r2SCAN predicts that Hf₆BBi₂ (P6̄2m, no. 189) has a real part of the relative permittivity at 633 nm of 4.7 and an ε″(633 nm) of 23.